With PBEsol, we obtain for BaCaTi2O6 (Amm2) (+3% biaxial strain in the (010) plane, other dimensions held) a CBM effective mass of 0.88 m_e.

Calculations on Rb2PbTe2 (Ibam) with TPSS (remark: doubtful) yield a CBM effective mass of 1.01 m_e.